First-principles data

InO6Sr2Ta in I4/m, tetragonal, La incorporated on the Sr sublattice (La_Sr) / HSE06 (remark: The perfect crystal gains by a distortion that a defect or a carrier set off in another calculation, so it is probably unstable at 0 K, and these numbers are for the undistorted form) / transition level above valence band (+1/-1): 4.83 eV / transition level below conduction band (+1/-1): 1.06 eV